Relaxed structures from a DFT study of SiF4 adsorbed on Si-terminated NbSi2(10-12) precovered with 5.2 Cl per nm²

They can include metastable forms and reference structures, such as a clean host or a free molecule. Learned potentials proposed many of the starting structures, and made any amorphous part.

A slab (Cl8F4Nb27Si61), relaxed in rev-vdW-DF2 with the first 45 atoms held:
100
Lattice="14.3393 0 0 -4.658 10.7008 0 0 0 25" pbc="T T F"
Si 10.837 1.617 6
Si 6.56 2.243 6.037
Si -0.275 5.184 6
Si 9.787 5.81 6.037
Si 2.952 8.751 6
Si -1.325 9.377 6.037
Si 13.782 0.504 6.487
Si 2.67 4.071 6.487
Si 5.897 7.638 6.487
Nb 8.364 0.541 6.881
Si 4.105 1.081 6.863
Nb 11.592 4.108 6.881
Si 7.332 4.648 6.863
Nb 0.479 7.674 6.881
Si 10.559 8.215 6.863
Nb 0.284 2.986 7.313
Nb 3.511 6.553 7.313
Nb 6.738 10.12 7.313
Nb 1.702 0.082 7.744
Nb 4.929 3.648 7.744
Nb 8.156 7.215 7.744
Si 9.119 3.031 7.763
Si -1.993 6.598 7.763
Si 1.234 10.165 7.763
Si 12.238 1.901 8.138
Si 1.126 5.468 8.138
Si 4.353 9.035 8.138
Si 6.803 2.023 8.588
Si 2.526 2.649 8.626
Si 10.03 5.59 8.588
Si 5.753 6.216 8.626
Si -1.082 9.157 8.588
Si 8.981 9.783 8.626
Si 9.748 0.911 9.076
Si -1.364 4.478 9.076
Si 1.863 8.045 9.076
Nb 4.331 0.947 9.47
Si 0.071 1.487 9.451
Nb 7.558 4.514 9.47
Si 3.298 5.054 9.451
Nb 10.785 8.081 9.47
Si 6.525 8.621 9.451
Nb 10.589 3.393 9.901
Nb -0.523 6.96 9.901
Nb 2.704 10.526 9.901
Nb 12.011 0.5 10.285
Si 5.097 3.434 10.325
Nb 0.896 4.061 10.287
Si 8.32 7 10.325
Nb 4.128 7.637 10.29
Si -2.788 10.571 10.325
Si 8.223 2.3 10.7
Si 11.446 5.864 10.706
Si 0.341 9.425 10.706
Si 12.839 3.071 11.143
Si 1.719 6.626 11.134
Si 4.953 10.201 11.139
Si 2.695 2.423 11.247
Si 5.919 5.984 11.244
Si 9.147 9.553 11.241
Si 5.73 1.327 11.742
Si -2.167 8.46 11.733
Si 8.955 4.889 11.752
Nb 0.271 1.39 11.998
Nb 3.502 4.955 12.006
Nb 6.727 8.524 11.995
Si 10.47 1.844 12.167
Si -0.633 5.426 12.18
Si 2.602 8.98 12.18
Nb 3.355 0.221 12.436
Nb 6.587 3.783 12.436
Nb 9.805 7.354 12.433
Nb 8.002 0.812 12.822
Nb 11.226 4.371 12.835
Si 12.256 0.315 12.896
Si 1.113 3.842 12.923
Si 4.4 7.458 12.911
Nb 0.085 7.97 12.862
Si 4.231 2.769 13.124
Si 7.445 6.338 13.123
Si -3.672 9.909 13.127
Si 8.918 3.105 13.497
Si 1.928 6.333 13.545
Si -2.221 6.673 13.489
Si 1.037 10.262 13.489
Si 13.082 2.736 13.739
Si 5.3 9.988 13.738
Cl 3.389 1.571 14.766
Cl 6.627 5.133 14.767
Cl 9.801 8.716 14.753
Cl -1.206 7.686 15.143
Cl 6.781 0.431 15.159
Cl 10.001 3.971 15.163
Cl -0.938 2.171 15.767
Cl 5.624 9.546 15.781
F 0.659 5.034 16.348
F -1.813 5.113 17.127
Si -0.309 5.143 17.59
F -0.028 6.511 18.319
F -0.026 3.961 18.587

A slab (Cl8F4Nb27Si61), relaxed in rev-vdW-DF2 with the first 45 atoms held:
100
Lattice="14.3393 0 0 -4.658 10.7008 0 0 0 25" pbc="T T F"
Si 10.837 1.617 6
Si 6.56 2.243 6.037
Si -0.275 5.184 6
Si 9.787 5.81 6.037
Si 2.952 8.751 6
Si -1.325 9.377 6.037
Si 13.782 0.504 6.487
Si 2.67 4.071 6.487
Si 5.897 7.638 6.487
Nb 8.364 0.541 6.881
Si 4.105 1.081 6.863
Nb 11.592 4.108 6.881
Si 7.332 4.648 6.863
Nb 0.479 7.674 6.881
Si 10.559 8.215 6.863
Nb 0.284 2.986 7.313
Nb 3.511 6.553 7.313
Nb 6.738 10.12 7.313
Nb 1.702 0.082 7.744
Nb 4.929 3.648 7.744
Nb 8.156 7.215 7.744
Si 9.119 3.031 7.763
Si -1.993 6.598 7.763
Si 1.234 10.165 7.763
Si 12.238 1.901 8.138
Si 1.126 5.468 8.138
Si 4.353 9.035 8.138
Si 6.803 2.023 8.588
Si 2.526 2.649 8.626
Si 10.03 5.59 8.588
Si 5.753 6.216 8.626
Si -1.082 9.157 8.588
Si 8.981 9.783 8.626
Si 9.748 0.911 9.076
Si -1.364 4.478 9.076
Si 1.863 8.045 9.076
Nb 4.331 0.947 9.47
Si 0.071 1.487 9.451
Nb 7.558 4.514 9.47
Si 3.298 5.054 9.451
Nb 10.785 8.081 9.47
Si 6.525 8.621 9.451
Nb 10.589 3.393 9.901
Nb -0.523 6.96 9.901
Nb 2.704 10.526 9.901
Nb 12.012 0.501 10.287
Si 5.097 3.433 10.325
Nb 0.897 4.062 10.286
Si 8.32 7.001 10.325
Nb 4.127 7.637 10.291
Si -2.787 10.571 10.326
Si 8.222 2.299 10.701
Si 11.445 5.865 10.702
Si 0.341 9.425 10.708
Si 12.838 3.068 11.14
Si 1.72 6.628 11.134
Si 4.953 10.201 11.14
Si 2.697 2.422 11.246
Si 5.92 5.985 11.245
Si 9.147 9.553 11.242
Si 5.73 1.325 11.745
Si -2.167 8.46 11.736
Si 8.952 4.89 11.75
Nb 0.273 1.391 12
Nb 3.503 4.955 12.004
Nb 6.729 8.525 11.995
Si 10.469 1.843 12.166
Si -0.636 5.423 12.172
Si 2.602 8.978 12.183
Nb 3.356 0.22 12.438
Nb 6.586 3.783 12.436
Nb 9.807 7.353 12.432
Nb 8.002 0.811 12.825
Nb 11.224 4.372 12.827
Si 12.26 0.328 12.904
Si 1.117 3.842 12.919
Si 4.402 7.455 12.913
Nb 0.084 7.965 12.865
Si 4.231 2.769 13.125
Si 7.447 6.339 13.123
Si -3.67 9.91 13.128
Si 8.92 3.105 13.494
Si 1.905 6.306 13.538
Si -2.218 6.667 13.489
Si 1.036 10.258 13.493
Si 13.11 2.778 13.741
Si 5.313 9.997 13.74
Cl 3.389 1.575 14.765
Cl 6.634 5.13 14.768
Cl 9.81 8.712 14.755
Cl 6.783 0.427 15.162
Cl 10.007 3.973 15.161
Cl -1.192 7.623 15.158
Cl -0.888 2.346 15.786
Cl 5.649 9.555 15.784
F 3.488 4.892 16.345
F 2.928 7.382 16.596
Si 3.604 6.145 17.298
F 5.12 6.445 17.585
F 2.861 5.84 18.649

A slab (Cl8F4Nb27Si61), relaxed in rev-vdW-DF2 with the first 45 atoms held:
100
Lattice="14.3393 0 0 -4.658 10.7008 0 0 0 25" pbc="T T F"
Si 10.837 1.617 6
Si 6.56 2.243 6.037
Si -0.275 5.184 6
Si 9.787 5.81 6.037
Si 2.952 8.751 6
Si -1.325 9.377 6.037
Si 13.782 0.504 6.487
Si 2.67 4.071 6.487
Si 5.897 7.638 6.487
Nb 8.364 0.541 6.881
Si 4.105 1.081 6.863
Nb 11.592 4.108 6.881
Si 7.332 4.648 6.863
Nb 0.479 7.674 6.881
Si 10.559 8.215 6.863
Nb 0.284 2.986 7.313
Nb 3.511 6.553 7.313
Nb 6.738 10.12 7.313
Nb 1.702 0.082 7.744
Nb 4.929 3.648 7.744
Nb 8.156 7.215 7.744
Si 9.119 3.031 7.763
Si -1.993 6.598 7.763
Si 1.234 10.165 7.763
Si 12.238 1.901 8.138
Si 1.126 5.468 8.138
Si 4.353 9.035 8.138
Si 6.803 2.023 8.588
Si 2.526 2.649 8.626
Si 10.03 5.59 8.588
Si 5.753 6.216 8.626
Si -1.082 9.157 8.588
Si 8.981 9.783 8.626
Si 9.748 0.911 9.076
Si -1.364 4.478 9.076
Si 1.863 8.045 9.076
Nb 4.331 0.947 9.47
Si 0.071 1.487 9.451
Nb 7.558 4.514 9.47
Si 3.298 5.054 9.451
Nb 10.785 8.081 9.47
Si 6.525 8.621 9.451
Nb 10.589 3.393 9.901
Nb -0.523 6.96 9.901
Nb 2.704 10.526 9.901
Nb 12.013 0.504 10.289
Si 5.097 3.437 10.325
Nb 0.9 4.068 10.288
Si 8.325 7.001 10.325
Nb 4.124 7.628 10.285
Si -2.792 10.568 10.325
Si 8.226 2.29 10.707
Si 11.449 5.866 10.7
Si 0.334 9.431 10.702
Si 12.839 3.069 11.141
Si 1.727 6.636 11.141
Si 4.946 10.188 11.128
Si 2.691 2.419 11.243
Si 5.923 5.987 11.246
Si 9.145 9.55 11.245
Si 5.717 1.324 11.735
Si 8.955 4.892 11.745
Si -2.161 8.456 11.75
Nb 0.271 1.389 11.997
Nb 3.499 4.957 12
Nb 6.728 8.519 12.006
Si 10.487 1.848 12.181
Si -0.643 5.412 12.166
Si 2.592 8.99 12.176
Nb 3.352 0.219 12.433
Nb 6.582 3.785 12.437
Nb 9.813 7.349 12.437
Nb 11.228 4.379 12.824
Nb 0.112 7.939 12.827
Si 12.288 0.332 12.912
Nb 7.969 0.833 12.866
Si 1.15 3.899 12.905
Si 4.351 7.421 12.915
Si 4.214 2.774 13.127
Si 7.457 6.335 13.127
Si -3.665 9.905 13.122
Si 8.921 3.126 13.493
Si -2.193 6.672 13.495
Si 5.199 9.95 13.536
Si 1.009 10.233 13.489
Si -1.134 2.879 13.743
Si 2.019 6.367 13.744
Cl 3.356 1.577 14.756
Cl 6.61 5.127 14.762
Cl 9.864 8.701 14.768
Cl 6.695 0.489 15.157
Cl 10.006 4.001 15.161
Cl -1.104 7.537 15.162
Cl -0.817 2.422 15.784
Cl 2.345 5.913 15.785
F 5.155 8.143 16.473
F 6.934 9.989 16.539
F 7.613 7.537 16.918
Si 6.49 8.614 17.164
F 6.254 8.786 18.708

A slab (Cl8F4Nb27Si61), relaxed in rev-vdW-DF2 with the first 45 atoms held:
100
Lattice="14.3393 0 0 -4.658 10.7008 0 0 0 25" pbc="T T F"
Si 10.837 1.617 6
Si 6.56 2.243 6.037
Si -0.275 5.184 6
Si 9.787 5.81 6.037
Si 2.952 8.751 6
Si -1.325 9.377 6.037
Si 13.782 0.504 6.487
Si 2.67 4.071 6.487
Si 5.897 7.638 6.487
Nb 8.364 0.541 6.881
Si 4.105 1.081 6.863
Nb 11.592 4.108 6.881
Si 7.332 4.648 6.863
Nb 0.479 7.674 6.881
Si 10.559 8.215 6.863
Nb 0.284 2.986 7.313
Nb 3.511 6.553 7.313
Nb 6.738 10.12 7.313
Nb 1.702 0.082 7.744
Nb 4.929 3.648 7.744
Nb 8.156 7.215 7.744
Si 9.119 3.031 7.763
Si -1.993 6.598 7.763
Si 1.234 10.165 7.763
Si 12.238 1.901 8.138
Si 1.126 5.468 8.138
Si 4.353 9.035 8.138
Si 6.803 2.023 8.588
Si 2.526 2.649 8.626
Si 10.03 5.59 8.588
Si 5.753 6.216 8.626
Si -1.082 9.157 8.588
Si 8.981 9.783 8.626
Si 9.748 0.911 9.076
Si -1.364 4.478 9.076
Si 1.863 8.045 9.076
Nb 4.331 0.947 9.47
Si 0.071 1.487 9.451
Nb 7.558 4.514 9.47
Si 3.298 5.054 9.451
Nb 10.785 8.081 9.47
Si 6.525 8.621 9.451
Nb 10.589 3.393 9.901
Nb -0.523 6.96 9.901
Nb 2.704 10.526 9.901
Nb 12.012 0.503 10.289
Si 5.098 3.437 10.326
Nb 0.9 4.068 10.288
Si 8.325 7.001 10.324
Nb 4.123 7.628 10.286
Si -2.793 10.568 10.325
Si 8.227 2.29 10.709
Si 11.449 5.867 10.7
Si 0.333 9.432 10.702
Si 12.839 3.068 11.14
Si 1.726 6.635 11.141
Si 4.947 10.196 11.136
Si 2.692 2.419 11.243
Si 5.923 5.989 11.245
Si 9.147 9.553 11.245
Si 5.719 1.325 11.736
Si 8.957 4.892 11.742
Si -2.16 8.459 11.751
Nb 0.273 1.391 11.996
Nb 3.5 4.958 12
Nb 6.731 8.522 12.002
Si 10.487 1.845 12.184
Si -0.643 5.41 12.167
Si 2.592 8.99 12.174
Nb 3.352 0.22 12.433
Nb 6.583 3.787 12.437
Nb 9.813 7.351 12.435
Nb 11.228 4.38 12.822
Nb 0.112 7.939 12.827
Si 12.283 0.314 12.911
Nb 7.97 0.832 12.869
Si 1.144 3.888 12.906
Si 4.341 7.405 12.919
Si 4.215 2.776 13.128
Si 7.458 6.336 13.123
Si -3.667 9.906 13.126
Si 8.921 3.128 13.495
Si -2.192 6.673 13.493
Si 5.125 9.858 13.537
Si 1.008 10.234 13.49
Si -1.166 2.839 13.738
Si 1.987 6.333 13.742
Cl 3.357 1.578 14.755
Cl 6.613 5.142 14.766
Cl 9.855 8.699 14.766
Cl 6.691 0.495 15.157
Cl 10.005 4.018 15.153
Cl -1.107 7.539 15.161
Cl -0.854 2.398 15.788
Cl 2.329 5.906 15.786
F 6.975 10.018 16.423
F 9.835 1.115 16.86
F 4.595 9.322 17.075
Si 5.719 10.404 17.294
F 6.127 10.44 18.812
